Simulation summary

formula	symmetry	system	method	result	measured
FeSc2O3S	P-6m2	P on the S site, substituted fraction x = 1/4	DFT-PBEsol	unit-cell parameter a 3.304 Å; unit-cell edge length c 10.69 Å; mean dopant-site bond length (CN = 6) 2.644 Å; ΔV/V (per-atom volumes) 1.042 %	-
α-quartz SiO2	P3_121	(0001)-oriented surface, film 5.5 angstroms in thickness	HSE06@PBE	ionisation energy 9.68 eV	SiO2 (amorphous): ionisation energy = 9.4 eV